rev-vdW-DF2 predicts that the O-transfer step from adsorbed RuO(CH2CHCHCH2) to the Ru(0001) surface, RuO(CH2CHCHCH2)* → Ru(CH2CHCHCH2)* + O* (remark: this method missed its lab check) has a forward barrier Ea,fwd, referenced to the adsorbed reactant of 0.28 eV.